Simulation summary

Calculations on Cu(dmap)2 adsorbed on Al-terminated θ-CuAl2(001) precovered with 10.9 O per nm² (1.83 nm² cell, dmap: 1-dimethylamino-2-propoxide) with rev-vdW-DF2 (remark: the surface itself rearranges; the layer rearranges into a higher form than its reference, and a lower one may exist; an adsorbed state may be short-lived; it may split as it lands; the layer has a lower arrangement that the search missed) yield a shortest bond from adsorbate Cu to surface Al of 2.76 Å, a shortest bond from adsorbate O to surface Al of 1.77 Å, a C-C bond length within the adsorbate of 1.53 Å, a longest C-O bond length within the adsorbate of 1.42 Å, a longest Cu-N bond length within the adsorbate of 2.32 Å and a longest C-N bond length within the adsorbate of 1.49 Å.